Calculated properties

Q: What does HSE06 give for PtCoNi2Si8 (R-3m) (at 6 GPa)?
A: The calculated band gap is 0.00 eV.

Task: estimate the r²SCAN result for Ba2I3Br (P-3m1).
Answer: harmonic mean of the directional hole effective masses 0.793 mₑ

Task: estimate the SG4 result for La2NOCl (P3m1) (remark: doubtful).
Answer: harmonic mean of the directional hole effective masses 3.418 mₑ

Q: What does PET-OMat-S (machine-learned potential) give for KFeHf2O6 (Amm2) (remark: not the ground state)?
A: The frequency of the lowest Γ-point optical mode (negative values denote imaginary frequencies) is 52.51 cm⁻¹.

Q: What does SevenNet-0 (machine-learned potential) give for CePtSi (P63/mmc) (remark: without LO-TO splitting)?
A: The highest-frequency Γ mode without LO–TO splitting is 312 cm⁻¹.

Q: What does PET-MAD-S 1.6+D3(BJ) (machine-learned potential) give for Al4PAsBiSb (Pm) (remark: without LO-TO splitting)?
A: The highest-frequency Γ mode without LO–TO splitting is 376 cm⁻¹.

Task: estimate the MS-PBEl result for K2ZnSnSe4 (I-42m).
Answer: V/N 29.4 Å³/atom

Task: estimate the SCAN result for FrLiHgSe2 (I-4m2).
Answer: V/N 29.1 Å³/atom

Q: What does HSE06+D3(BJ) give for ZrW2MoSe3S5 (Pm) (+1% uniaxial strain along [100])?
A: The calculated band gap is 0.00 eV.

Q: What does HSE06 give for La2TaNbO8 (C2) (-0.8% biaxial strain in the (100) plane)?
A: The V/N is 13.6 Å³/atom.

Q: What does TPSS give for IrRh2Pt12 (I4/m) (at 20 GPa)?
A: The density of states N(E) averaged over approximately E_F ± 0.4 eV is 1.426 states/eV per atom.

Q: What does r2SCAN+rVV10 give for HfMnO4 (P21/c)?
A: The magnetic moment per atom is 0.00 μB per atom.

Q: What does AM05 give for LiRuPb2O6 (R3) (remark: doubtful: it includes the strain energy of another functional's geometry)?
A: The ΔH_f is -1.26 eV per atom.

Task: estimate the r²SCAN result for MgMoSe4 (P2/c).
Answer: ρ 5.120 g/cm³, avg. NN distance r_NN 2.456 angstrom, lattice constant a 5.875 angstrom, b lattice parameter 7.649 angstrom, c-axis length 6.294 angstrom and lattice angle β of the conventional cell 90.15 degrees

Q: What does rev-vdW-DF2 give for SnPbSeTe (P4/nmm) (-0.75% biaxial strain in the (001) plane)?
A: The V/N is 30.3 Å³/atom.

Q: What does LDA give for Ta2Pt (I4/mmm)?
A: The density of states N(E) averaged over approximately E_F ± 0.2 eV is 0.968 states/eV per atom and the average band velocity magnitude at E_F is 3.885 10⁵ m/s.

Q: What does MACE-MPA-0 (machine-learned potential) give for TaGe2 (Pnma)?
A: The Voigt–Reuss–Hill shear modulus is 97.49 GPa, the Young's modulus E in the Hill approximation is 245.7 GPa, the Poisson's ratio ν_H in the Hill approximation is 0.260, the v_L (polycrystal) is 5.304 km s⁻¹, the shear sound speed (polycrystalline) is 3.021 km s⁻¹ and the Debye temperature from elastic constants is 389.5 K.

Q: What does rev-vdW-DF2 give for AgZnBi (Cmcm)?
A: The V/N is 22.4 Å³/atom.

Task: estimate the PET-OMat-S+D3(BJ) (machine-learned potential) result for Ba3As2Sb (P-62m).
Answer: Voigt–Reuss–Hill shear modulus 12.01 GPa, Young's modulus E in the Hill approximation 31.87 GPa, C11 42.34 GPa, C12 24.60 GPa, C13 23.82 GPa and C33 46.75 GPa

Task: estimate the GW (G0W0 from PBEsol) result for Zr3TiO8 (P-43m) (at 7.5 GPa).
Answer: calculated E_g^dir 5.482 eV

Q: What does HSE06+BSE give for C6F4I2 (P21/c) (at 2 GPa)?
A: The E_b (lowest direct exciton) is 1.046 eV and the BSE refractive index at 589 nm is 2.104.

Q: What does rev-vdW-DF2 give for Ta2NbSnSe8 (Pmm2)?
A: The density of states N(E) averaged over approximately E_F ± 0.4 eV is 0.630 states/eV per atom.

Task: estimate the LDA result for PbSiC2 (Pmm2) (at 1.5 GPa) (remark: doubtful).
Answer: average band velocity magnitude at E_F 6.881 10⁵ m/s

Task: estimate the r2SCAN+rVV10 result for MnBi2O6 (P-31m) (on the lattice of MgBi2O6).
Answer: density of states N(E) averaged over approximately E_F ± 0.2 eV 0.335 states/eV per atom, degree of spin polarisation around E_F -5.04 % and maximum spin magnetic moment on a single atom 2.985 μ_B

Task: estimate the r²SCAN result for BaCuO2 (P4/nmm).
Answer: ΔH_f -1.80 eV per atom

In the lab, unstrained UGeSe (UGeTe type, I4/mmm) shows an ordered moment of 0.3 μB (for U).
Task: estimate the r²SCAN result for UGeSe (I4/mmm) (+0.5% uniaxial strain along [001]).
Answer: density of states N(E) averaged over approximately E_F ± 0.2 eV 1.361 states/eV per atom, degree of spin polarisation around E_F 86.36 % and maximum spin magnetic moment on a single atom 2.059 μ_B

Q: What does PBEsol give for CuAl4Sb4Te (Cm)?
A: The avg. NN distance at the Cu site (4 neighbors) is 2.559 angstrom.

Task: estimate the PBEsol result for Y8InSb3Te4 (R-3m).
Answer: V/N 28.5 Å³/atom

Q: What does r²SCAN give for KCoF3 (P4/mmm)?
A: The ΔH_f is -2.56 eV per atom.

Task: estimate the HSE06 result for Ti3Ta2AlC2 (P3m1) (on the lattice of Zr3Ta2AlC2).
Answer: density of states N(E) averaged over approximately E_F ± 0.2 eV 0.338 states/eV per atom, degree of spin polarisation around E_F 22.36 % and maximum spin magnetic moment on a single atom 1.187 μ_B

Q: What does PBEsol give for Mn2Co2Al7 (C2/m) (remark: doubtful: this method may have relaxed the cell to another structure than the given one)?
A: The density of states N(E) averaged over approximately E_F ± 0.4 eV is 0.664 states/eV per atom, the degree of spin polarisation around E_F is -1.59 % and the maximum spin magnetic moment on a single atom is 0.078 μ_B.

Q: What does SevenNet-l3i5 (machine-learned potential) give for Ga3BN2P2 (P3m1)?
A: The Voigt–Reuss–Hill shear modulus is 32.76 GPa, the Young's modulus E in the Hill approximation is 87.83 GPa, the C11 is 123.7 GPa, the C12 is 53.60 GPa, the C13 is 75.52 GPa and the C33 is 206.3 GPa.